polar orthorhombic (Pca21) Hf0.5Zr0.5O2 with Sn on 12.5% of the cation sites (stress-free, one quasi-random Hf14Zr14Sn4O64 cell, single domain, axis 1 the long one and 3 along the polarization as counted from fluorite) was studied in r2SCAN+rVV10 (remark: not checked against measurements), where its d33 equals -4.1 pm/V, its d31 equals -8.5 pm/V, its d32 equals -1.6 pm/V, its d15 equals -5.2 pm/V, its d24 equals 4.8 pm/V and its clamped-film piezoelectric coefficient d33,f along c equals -6.07 pm/V. Bis(ethylbenzene)molybdenum adsorbed on a full inhibitor layer of trimethoxy(propyl)silane (bound by Si(nPr)(OMe)3 → SiC5H13O2* + CH3O*; 1.7 per nm²) on pristine (100) surface of TiN (1.78 nm² supercell) was studied in r2SCAN+rVV10, where its smallest separation between an H atom of the molecule and an O atom of an inhibitor equals 2.25 Å, its Mo height of the precursor above the pristine layer's top heavy atom equals 1.3 Å and its adsorbate net charge from Bader analysis equals 0.00 e.